First-principles data

[GGA-PBE] orthorhombic CuInS2 [Pna21, orthorhombic]: net magnetization = 0.00 μ_B/atom
[r2SCAN meta-GGA] triclinic LiCo(PO4)F [P-1, triclinic]: net magnetization = 0.00 μ_B/atom